Calculated properties

DFT-r2SCAN gives AgGeP [#160] (at the lattice parameters of AuGeP) (remark: without LO-TO splitting) a highest phonon wavenumber at q = 0 (without LO–TO splitting) of 446 1/cm.
DFT-PBEsol gives potassium lanthanum sulfide [#166] ([1-100] axis strained uniaxially by -3%) (remark: without LO-TO splitting) a highest phonon wavenumber at q = 0 (without LO–TO splitting) of 244 1/cm.
PET-OMat-S (machine-learned potential) predicts that Sc2AuIn [P4/mmm] (at 2 GPa) (remark: without LO-TO splitting) has a highest phonon wavenumber at q = 0 (without LO–TO splitting) of 225 1/cm.
DFT-PBEsol predicts that K2TeSe3 [#9] (remark: without LO-TO splitting) has a highest phonon wavenumber at q = 0 (without LO–TO splitting) of 218 1/cm.
DFT-r2SCAN predicts that TaCo2Al [#123] (remark: without LO-TO splitting) has a highest phonon wavenumber at q = 0 (without LO–TO splitting) of 357 1/cm.
PET-OMat-S (machine-learned potential) predicts that YPt3P [P4mm] (remark: without LO-TO splitting) has a highest phonon wavenumber at q = 0 (without LO–TO splitting) of 437 1/cm.
MACE-MPA-0 (machine-learned potential) predicts that MnFeCoSn [Pmmm] (on the lattice of MnCoRuSn) (remark: without LO-TO splitting) has a highest phonon wavenumber at q = 0 (without LO–TO splitting) of 228 1/cm.
DFT-PBEsol predicts that CaZn3Ga [#107] (remark: without LO-TO splitting) has a highest phonon wavenumber at q = 0 (without LO–TO splitting) of 222 1/cm.
DFT-r2SCAN predicts that RuGe2 [C2/m] (remark: without LO-TO splitting) has a highest phonon wavenumber at q = 0 (without LO–TO splitting) of 331 1/cm.
DFT-PBEsol predicts that CsKHfF6 [#149] (remark: doubtful: two programs disagree under PBEsol; without LO-TO splitting) has a highest phonon wavenumber at q = 0 (without LO–TO splitting) of 569 1/cm.
DFT-PBEsol predicts that Fe8Co2SnGe [#139] (remark: without LO-TO splitting) has a highest phonon wavenumber at q = 0 (without LO–TO splitting) of 310 1/cm.
DFT-PBEsol predicts that TiFe2Co2Au [#44] (+2% biaxial strain parallel to (001), zero out-of-plane strain) (remark: doubtful; without LO-TO splitting) has a highest phonon wavenumber at q = 0 (without LO–TO splitting) of 333 1/cm.